NbN gate on 1.4 nm HfO2 with a 0.8 nm SiO2 interfacial layer (1 C + 2 N in the O plane, 3 Hf + 1 Y in the contact plane, 4 C in the 2nd plane) by PBEsol → W_sep 8.02 J/m^2
Rh/1-layer BeTe/Si(110) heterostructure by PBEsol → W_sep 2.16 J/m^2
La3Si5-contacted silicon with 3/3 Sn occupancy of plane 1 at a doping level of 3×10²⁰/cm³ by PBEsol → W_sep 2.71 J/m^2, Fermi-level depth (in the slab's own bands) 0.00 eV
MoC-gated stack (high-k: 2.2 nm HfO2, IL: 0.5 nm SiO2) with the O plane co-doped with 1 C and 2 N by PBE → W_sep 6.89 J/m^2
ruthenium Σ7(21-30) grain boundary co-doped with boron and hafnium by PBE → W_sep 4.93 J/m^2, mean solute segregation energy -1.85 eV per solute, embrittlement energy 0.034 eV per solute
Ag Σ5(310) GB + Cu + Y by PBE → W_sep 1.81 J/m^2, mean solute segregation energy -0.719 eV per solute, segregation energy of the least strongly bound solute atom -0.244 eV, excess free volume per unit boundary area 1.66 Å
Pt-first type-A NiSi2 contact to 3 × 10²⁰ cm⁻³ doped Si by PBE → W_sep 1.86 J/m^2
Zr3Si5 on Si, Sc first, 1/3 Al in plane 1, doped to 3 × 10²⁰ cm⁻³ by PBEsol → W_sep 2.76 J/m^2
CoSi2 on Si, type B, 1/3 B in plane 0, doped to 3 × 10²⁰ cm⁻³ by PBE → W_sep 2.88 J/m^2, Fermi-level depth (in the slab's own bands) 0.00 eV, log10 of the p-type specific contact resistivity -9.07 Ω cm²
Ag Σ5(210) with Y by PBE → W_sep 1.51 J/m^2, segregation energy of the least strongly bound solute atom -0.771 eV, excess free volume per unit boundary area 0.933 Å
WC electrode on the HfO2/SiO2 bilayer (2.6 nm/0.5 nm) with 2 C at the O plane and 1 Y at the cap plane by PBEsol rigid separation → W_sep 8.02 J/m^2
ZrN gate on 1.8 nm of HfO2 over 0.82 nm of interfacial SiO2 (1 Al and 1 Y in the atomic plane of the cap) by PBEsol → W_sep 5.20 J/m^2
ruthenium Σ7(21-30) grain boundary co-doped with boron and tantalum by PBE → W_sep 5.13 J/m^2, mean solute segregation energy -1.50 eV per solute, embrittlement energy -0.167 eV per solute
TiN/HfO2(1.8 nm)/SiO2(0.74 nm) MOS structure whose oxygen plane contains 1 N by PBE → W_sep 5.04 J/m^2
TaC on 2.5 nm HfO2 and 0.5 nm SiO2, oxygen plane with 3 N, contact plane with 4 V by PBE → W_sep 6.33 J/m^2
2.4 nm HfO2 film on 0.7 nm SiO2 with a top electrode of TaN, 3 N in the oxygen atomic layer and 4 Hf in the contact layer by PBE → W_sep 7.35 J/m^2